Computed values

With DFT (r2SCAN), we obtain for Mo₈Ni [I4/mmm] a density ρ of 10.05 g/cm3, a nearest-neighbor distance averaged over all atoms of 2.677 Å, a lattice parameter a of 9.291 Å, a c of 3.161 Å and an average distance from the Ni site to its 8 nearest neighbors of 2.681 Å.